First-principles data

Calculations on IrRhV6 (space group Pm-3) with r²SCAN yield an abs. cross section per particle volume (small sphere in water, 400–700 nm) of 9.8 μm²/μm³ and an abs. cross section per particle volume (small sphere in water, 700–1350 nm) of 2.5 μm²/μm³. With r²SCAN, we obtain for AlRu2Si (space group P4/mmm) an abs. cross section per particle volume (small sphere in water, 400–700 nm) of 10 μm²/μm³ and an abs. cross section per particle volume (small sphere in water, 700–1350 nm) of 16 μm²/μm³. Calculations on CuRhZrMg (space group F-43m) with r²SCAN yield an abs. cross section per particle volume (small sphere in water, 400–700 nm) of 13 μm²/μm³ and an abs. cross section per particle volume (small sphere in water, 700–1350 nm) of 9.3 μm²/μm³. With r²SCAN, we obtain for ZnAuMgCa (space group F-43m) an abs. cross section per particle volume (small sphere in water, 400–700 nm) of 40 μm²/μm³ and an abs. cross section per particle volume (small sphere in water, 700–1350 nm) of 1.5 μm²/μm³.